Computed values

Crystal; Space group; Functional; Result
AgCd2GaTe4; I-42m; r2SCAN+rVV10; calculated direct band gap 0.96 eV
C2F6; C2/m; an optimally tuned hybrid; calculated band gap 14.92 eV